Calculated properties

Crystal  Space group  Theory  Result
B5N2P2As  R3m  PET-OMat-S (machine-learned potential)  shear modulus (Hill average) 134.3 GPa; Young's modulus (Hill average) 323.1 GPa; elastic constant C11 316.5 GPa; elastic constant C12 112.7 GPa; elastic constant C13 71.68 GPa; elastic constant C33 506.7 GPa
ZnHg6Te7  R3m  PBEsol  shear modulus (Hill average) 14.77 GPa; Young's modulus (Hill average) 39.72 GPa; elastic constant C11 65.95 GPa; elastic constant C12 32.58 GPa; elastic constant C13 28.71 GPa; elastic constant C33 72.83 GPa
Pb7S2Se2Te3  R-3m  PET-OMat-S (machine-learned potential)  shear modulus (Hill average) 21.16 GPa; Young's modulus (Hill average) 54.66 GPa; elastic constant C11 69.87 GPa; elastic constant C12 25.84 GPa; elastic constant C13 35.20 GPa; elastic constant C33 60.69 GPa
PdAu  Pmmn  PBEsol  shear modulus (Hill average) 47.17 GPa; Young's modulus (Hill average) 130.7 GPa; Poisson's ratio (Hill average) 0.385; longitudinal speed of sound in a polycrystal 3.971 km/s; transverse speed of sound in a polycrystal 1.716 km/s; elastic Debye temperature 230.4 K
Ga2Cu2ScY  P-3m1  SevenNet-0 (machine-learned potential)  shear modulus (Hill average) 28.11 GPa; Young's modulus (Hill average) 75.61 GPa; elastic constant C11 145.3 GPa; elastic constant C12 83.46 GPa; elastic constant C13 54.87 GPa; elastic constant C33 90.04 GPa
ScLuLa6O2  Fm-3m  MACE-MPA-0 (machine-learned potential)  shear modulus (Hill average) 29.64 GPa; Young's modulus (Hill average) 75.18 GPa; elastic constant C11 79.26 GPa; elastic constant C12 41.43 GPa; elastic constant C44 40.07 GPa; Poisson's ratio (Hill average) 0.268
In2VTi3Hf2C2  Fmmm  SevenNet-0 (machine-learned potential)  shear modulus (Hill average) 49.27 GPa; Young's modulus (Hill average) 133.6 GPa; highest zone-centre vibration of the computed cell 630.8 cm⁻¹; Poisson's ratio (Hill average) 0.356; longitudinal speed of sound in a polycrystal 5.126 km/s; transverse speed of sound in a polycrystal 2.426 km/s
AuPbSnI7  P1  PBEsol  shear modulus (Hill average) 8.19 GPa; Young's modulus (Hill average) 20.61 GPa; highest zone-centre vibration of the computed cell 186.9 cm⁻¹; energy of mixing from Pb2AuI7 and Sn2AuI7 in the P-1 structure 0.020 meV/atom; Poisson's ratio (Hill average) 0.258; longitudinal speed of sound in a polycrystal 2.000 km/s
Ga2BaSe2Te2  Cccm  PBEsol  shear modulus (Hill average) 15.61 GPa; Young's modulus (Hill average) 39.27 GPa; Poisson's ratio (Hill average) 0.258; longitudinal speed of sound in a polycrystal 3.028 km/s; transverse speed of sound in a polycrystal 1.730 km/s
VAgBeO4  I-4  PET-OMat-S (machine-learned potential)  shear modulus (Hill average) 28.71 GPa; Young's modulus (Hill average) 75.36 GPa; elastic constant C11 110.8 GPa; elastic constant C12 44.62 GPa; elastic constant C13 49.67 GPa; elastic constant C33 94.56 GPa
WNiF6  R-3  r2SCAN  shear modulus (Hill average) 23.39 GPa; Young's modulus (Hill average) 57.86 GPa; elastic constant C11 56.17 GPa; elastic constant C12 9.08 GPa; elastic constant C13 33.93 GPa
Ta2FeCoPt4  Cmmm  EAM (force field)  shear modulus (Hill average) 55.25 GPa; Young's modulus (Hill average) 153.3 GPa; Poisson's ratio (Hill average) 0.387; longitudinal speed of sound in a polycrystal 4.085 km/s; transverse speed of sound in a polycrystal 1.752 km/s; elastic Debye temperature 241.8 K